First-principles data

Q: What does HISS give for self-trapped holes (a peroxide at charge +2) in amorphous InGaZnO4 (cooled at 270 K/ps) (on atoms within a few Å of an O site at the top of the valence band, originally bonded to Zn at 1.95 Å, In at 2.10 Å, Ga at 2.12 Å, Ga at 2.13 Å) (remark: a learned potential made the glass; not checked against measurements, and a related check on crystals missed; a single hole may be bound too weakly; one site in one model; includes a lasting rearrangement of the glass)?
A: The effective correlation energy U is -0.81 eV.

Task: estimate the hybrid DFT (HSE06) result for one C atom replacing Si in the vicinity of the SiO$_{2}$/4H-SiC(1-100) interface (site coordinated to 4 C in the 4H-SiC layer, at a distance of 2.0 Å from interface 1) (remark: one site in one model; includes a wider rearrangement of the stack; this method missed its lab check).
Answer: effective correlation energy U (charge +1) 1.36 eV